{"compound": "ScCr2AlO6", "space_group": "R3", "method": "rigid-ion Morse (force field)", "bulk modulus B [GPa]": 240}
{"compound": "monoclinic As1 Mg6 Pb1 Pd8", "space_group": "P2/m, No. 10", "method": "PET-OMAD-S (machine-learned potential)", "bulk modulus B [GPa]": 105}
{"compound": "Ni4ZnO8", "space_group": "R-3m", "method": "CHGNet 0.3.0 (machine-learned potential)", "bulk modulus B [GPa]": 71}
{"compound": "trigonal Mn1 Ni1 O8 Se2", "space_group": "P-3m1, No. 164", "method": "PBEsol", "remark": "not the ground state", "bulk modulus B [GPa]": 96}
{"compound": "WMo5N3", "space_group": "P3m1", "method": "PBEsol", "bulk modulus B [GPa]": 338}
{"compound": "trigonal Be1 Se1 Te1 Zn1", "space_group": "P3m1, No. 156", "method": "SevenNet-l3i5 (machine-learned potential)", "bulk modulus B [GPa]": 52}
{"compound": "orthorhombic Hf2 S1 Zr1", "space_group": "Cmcm, No. 63", "method": "PET-OMat-S (machine-learned potential)", "bulk modulus B [GPa]": 119}
{"compound": "ScAuAg", "space_group": "I4mm", "method": "LDA", "bulk modulus B [GPa]": 142}
{"compound": "tetragonal Cu1 Hf1 Rh1 Zn1", "space_group": "I-4m2, No. 119", "method": "PET-OMat-S (machine-learned potential)", "bulk modulus B [GPa]": 151}
{"compound": "tetragonal Cu2 Si2 U1", "space_group": "P4/nmm, No. 129", "method": "PET-OMat-S (machine-learned potential)", "bulk modulus B [GPa]": 120}
{"compound": "monoclinic Ca2 Lu3 O8 Sc1", "space_group": "Cm, No. 8", "method": "MACE-MPA-0 (machine-learned potential)", "bulk modulus B [GPa]": 134}
{"compound": "orthorhombic As1 Co1 Ni1", "space_group": "Pnma, No. 62", "method": "MACE-MPA-0 (machine-learned potential)", "bulk modulus B [GPa]": 181}
{"compound": "Hf5Ga2Ge3", "space_group": "R-3m", "method": "MACE-MPA-0 (machine-learned potential)", "bulk modulus B [GPa]": 93}
{"compound": "trigonal Ba2 Cd1 In6", "space_group": "P-3m1, No. 164", "method": "PBEsol", "bulk modulus B [GPa]": 40}
{"compound": "trigonal ordered In0.75Ga0.125Al0.125N", "space_group": "P3m1, No. 156", "method": "PET-OMat-S (machine-learned potential)", "bulk modulus B [GPa]": 132}
{"compound": "tetragonal O2 Pb2 Se2 Zr1", "space_group": "I4/mmm, No. 139", "method": "PBEsol", "bulk modulus B [GPa]": 90}